Computed values

Ru substituting for Co at the coincidence interface of Si-terminated CoSi2(111) with N-terminated WC-type TaN(0001) (substituting for Co 1.4 Å from the interface plane, one solute atom per 0.86 nm², matched at 7:12 surface cells, rotated by 10.9°, TaN strained by -2.2% and -2.2%) was studied in r²SCAN (remark: not checked against measurements; an idealized interface, with no sites tried inside the TaN; a lower structure may exist; the clean interface may be only metastable), where its solute binding energy relative to a substitutional site in bulk CoSi₂, negative if bound equals -0.57 eV.